Simulation summary

Crystal, Symmetry, Functional, Theoretical smallest direct gap [eV]
BiPO4, Cmcm, HSE06@PBE, 5.531